Simulation summary

Calculations on the aqueous cleavage of the Ti-N bond of Ti(NH2)3-NHTi(NH2)3 (a cluster model of a nitrogen-rich nitride of Ti) by HF with H3O⁺ (3 further explicit waters, etchant at 1 mol/L, its parts already together, a path on which the metal first binds the new group) with ωB97M-V/SMD//B3LYP-D4 (remark: this method missed its lab check; the metal has fewer neighbors than in many solids, so may react far more easily than its film; the metal may hold too few waters; ωB97M-V's barriers on metals are below measured ones; forms with a further bridge, which can be much lower, were left out) yield a gas-phase electronic part of the Gibbs energy barrier at 25 °C of 31.0 kJ/mol, a continuum solvation part of the Gibbs energy barrier at 25 °C of 19.1 kJ/mol, a zero-point part of the Gibbs energy barrier at 25 °C of -3.8 kJ/mol, a thermal enthalpy part of the Gibbs energy barrier at 25 °C of -2.2 kJ/mol and an entropic (-TΔS) part of the Gibbs energy barrier at 25 °C of 6.0 kJ/mol.
With ωB97M-V/SMD//B3LYP-D4, we obtain for Sn-O bond breaking by H₃PO₄(aq) in SnO modeled as a Sn(OH)-OSnOH cluster (3 further explicit waters, etchant at 1 mol/L, a path on which the metal first binds the new group) (remark: this method missed its lab check; rough, as its top isn't a saddle; the metal has fewer neighbors than in many solids, so may react far more easily than its film; the metal may hold too few waters; ωB97M-V's barriers on metals are below measured ones; forms with a further bridge, which can be much lower, were left out) a gas-phase electronic part of the Gibbs energy barrier at 25 °C of -25.3 kJ/mol, a continuum solvation part of the Gibbs energy barrier at 25 °C of 45.6 kJ/mol, a zero-point part of the Gibbs energy barrier at 25 °C of 0.6 kJ/mol, a thermal enthalpy part of the Gibbs energy barrier at 25 °C of -5.6 kJ/mol and an entropic (-TΔS) part of the Gibbs energy barrier at 25 °C of 13.3 kJ/mol.
Calculations on the splitting of the silicon model compound Si(OH)₃-SiH₂SiH₃ at the Si-Si bond by HF in water (3 further explicit waters, etchant at 1 mol/L, associative path) with ωB97M-V/SMD//B3LYP-D4 (remark: this method missed its lab check) yield a gas-phase electronic part of the Gibbs energy barrier at 25 °C of 54.4 kJ/mol, a continuum solvation part of the Gibbs energy barrier at 25 °C of -45.5 kJ/mol, a zero-point part of the Gibbs energy barrier at 25 °C of 5.6 kJ/mol, a thermal enthalpy part of the Gibbs energy barrier at 25 °C of -0.9 kJ/mol and an entropic (-TΔS) part of the Gibbs energy barrier at 25 °C of 51.2 kJ/mol.
Calculations on the oxidative attack of peracetic acid on the Si–Ge bond of Si(OH)₂F–GeH₃ (a cluster mimicking SiGe) in aqueous medium (3 further explicit waters, etchant at 1 mol/L, multistep oxidation) with ωB97M-V/SMD//B3LYP-D4 (remark: this method missed its lab check; ωB97M-V's barriers for Ge and SiGe are far above those from measured etch rates) yield a gas-phase electronic part of the Gibbs energy barrier at 25 °C of -15.3 kJ/mol, a continuum solvation part of the Gibbs energy barrier at 25 °C of 17.2 kJ/mol, a zero-point part of the Gibbs energy barrier at 25 °C of 7.5 kJ/mol, a thermal enthalpy part of the Gibbs energy barrier at 25 °C of -4.1 kJ/mol and an entropic (-TΔS) part of the Gibbs energy barrier at 25 °C of 62.9 kJ/mol.
Calculations on the aqueous-phase H₃PO₄ attack that cleaves the Zr–O bond of the Zr-silicate model cluster ZrF₃-OSi(OH)₃ (3 further explicit waters, etchant at 1 mol/L, a path on which the metal first binds the new group) with ωB97M-V/SMD//B3LYP-D4 (remark: this method missed its lab check; the metal has fewer neighbors than in many solids, so may react far more easily than its film; the metal may hold too few waters; ωB97M-V's barriers on metals are below measured ones; forms with a further bridge, which can be much lower, were left out) yield a gas-phase electronic part of the Gibbs energy barrier at 25 °C of 63.5 kJ/mol, a continuum solvation part of the Gibbs energy barrier at 25 °C of -39.3 kJ/mol, a zero-point part of the Gibbs energy barrier at 25 °C of 1.5 kJ/mol, a thermal enthalpy part of the Gibbs energy barrier at 25 °C of -0.2 kJ/mol and an entropic (-TΔS) part of the Gibbs energy barrier at 25 °C of 0.9 kJ/mol.
Calculations on Ta-O bond breaking by H₃PO₄(aq) in Ta₂O₅ modeled as a TaO(OH)₂-OTaO(OH)₂ cluster (6 further explicit waters, etchant at 1 mol/L, a path on which the metal first binds the new group) with ωB97M-V/SMD//B3LYP-D4 (remark: this method missed its lab check; the metal has fewer neighbors than in many solids, so may react far more easily than its film; the metal may hold too few waters; ωB97M-V's barriers on metals are below measured ones; forms with a further bridge, which can be much lower, were left out) yield a gas-phase electronic part of the Gibbs energy barrier at 25 °C of 71.8 kJ/mol, a continuum solvation part of the Gibbs energy barrier at 25 °C of -9.3 kJ/mol, a zero-point part of the Gibbs energy barrier at 25 °C of 2.5 kJ/mol, a thermal enthalpy part of the Gibbs energy barrier at 25 °C of -2.5 kJ/mol and an entropic (-TΔS) part of the Gibbs energy barrier at 25 °C of 4.2 kJ/mol.
Calculations on Si–H bond breaking by F⁻ attack on Si(SiH₃)(SnH₃)(OH)-H in water (cluster model for SiGeSn) (3 further explicit waters, etchant at 1 mol/L, associative path) with ωB97M-V/SMD//B3LYP-D4 (remark: this method missed its lab check) yield a gas-phase electronic part of the Gibbs energy barrier at 25 °C of -63.0 kJ/mol, a continuum solvation part of the Gibbs energy barrier at 25 °C of 92.5 kJ/mol, a zero-point part of the Gibbs energy barrier at 25 °C of -2.6 kJ/mol, a thermal enthalpy part of the Gibbs energy barrier at 25 °C of -4.7 kJ/mol and an entropic (-TΔS) part of the Gibbs energy barrier at 25 °C of 65.9 kJ/mol.
Calculations on the aqueous cleavage of the Ti-N bond of Ti(OOH)(OH)2-NHTi(OH)3 (a cluster model of titanium nitride in peroxide) by HO2⁻ (keeping its O-O bond) (3 further explicit waters, etchant at 1 mol/L, a path on which the metal first binds the new group) with ωB97M-V/SMD//B3LYP-D4 (remark: this method missed its lab check; the metal has fewer neighbors than in many solids, so may react far more easily than its film; the metal may hold too few waters; ωB97M-V's barriers on metals are below measured ones; forms with a further bridge, which can be much lower, were left out) yield a gas-phase electronic part of the Gibbs energy barrier at 25 °C of 84.3 kJ/mol, a zero-point part of the Gibbs energy barrier at 25 °C of -9.5 kJ/mol, a thermal enthalpy part of the Gibbs energy barrier at 25 °C of 2.2 kJ/mol and an entropic (-TΔS) part of the Gibbs energy barrier at 25 °C of -4.2 kJ/mol.
With ωB97M-V/SMD//B3LYP-D4, we obtain for Ge–O bond cleavage in Ge(OH)₃-OGe(OH)₃ (a cluster model of GeO₂) by HF₂⁻ in aqueous solution (4 further explicit waters, etchant at 1 mol/L, associative path) (remark: this method missed its lab check) a gas-phase electronic part of the Gibbs energy barrier at 25 °C of -130.0 kJ/mol, a continuum solvation part of the Gibbs energy barrier at 25 °C of 72.1 kJ/mol, a zero-point part of the Gibbs energy barrier at 25 °C of 16.2 kJ/mol, a thermal enthalpy part of the Gibbs energy barrier at 25 °C of -7.3 kJ/mol and an entropic (-TΔS) part of the Gibbs energy barrier at 25 °C of 72.3 kJ/mol.
With ωB97M-V/SMD//B3LYP-D4, we obtain for the aqueous cleavage of the Si-O bond of Si(OH)3-OPO(OH)2 (a cluster model of phosphosilicate glass) by OH⁻ with N(CH3)4⁺ (3 further explicit waters, etchant at 1 mol/L, its parts already together, associative path) (remark: this method missed its lab check) a gas-phase electronic part of the Gibbs energy barrier at 25 °C of 72.8 kJ/mol, a continuum solvation part of the Gibbs energy barrier at 25 °C of -16.0 kJ/mol, a zero-point part of the Gibbs energy barrier at 25 °C of -7.2 kJ/mol, a thermal enthalpy part of the Gibbs energy barrier at 25 °C of -2.4 kJ/mol and an entropic (-TΔS) part of the Gibbs energy barrier at 25 °C of 3.7 kJ/mol.
Calculations on the aqueous oxidation of the Si-H bond of SiH2(GeH3)-H (a cluster model of SiGe) by H2O2 with HCl (3 further explicit waters, etchant at 1 mol/L, its parts already together, one-step oxidation) with ωB97M-V/SMD//B3LYP-D4 (remark: this method missed its lab check; probably too high, as this functional overestimates saddles with a long O-O bond) yield a gas-phase electronic part of the Gibbs energy barrier at 25 °C of 80.5 kJ/mol, a continuum solvation part of the Gibbs energy barrier at 25 °C of 27.3 kJ/mol, a zero-point part of the Gibbs energy barrier at 25 °C of -8.1 kJ/mol, a thermal enthalpy part of the Gibbs energy barrier at 25 °C of 3.3 kJ/mol and an entropic (-TΔS) part of the Gibbs energy barrier at 25 °C of 40.5 kJ/mol.
With ωB97M-V/SMD//B3LYP-D4, we obtain for the aqueous cleavage of the Ti-O bond of Ti(OH)2F-OTi(OH)3 (a cluster model of TiO2) by acid hydrolysis with H3O⁺ (3 further explicit waters, etchant at 1 mol/L, hydrolysis) (remark: this method missed its lab check; the metal has fewer neighbors than in many solids, so may react far more easily than its film; the metal may hold too few waters; ωB97M-V's barriers on metals are below measured ones; forms with a further bridge, which can be much lower, were left out) a gas-phase electronic part of the Gibbs energy barrier at 25 °C of 71.0 kJ/mol, a continuum solvation part of the Gibbs energy barrier at 25 °C of -25.8 kJ/mol, a zero-point part of the Gibbs energy barrier at 25 °C of 1.1 kJ/mol, a thermal enthalpy part of the Gibbs energy barrier at 25 °C of -2.4 kJ/mol and an entropic (-TΔS) part of the Gibbs energy barrier at 25 °C of 2.5 kJ/mol.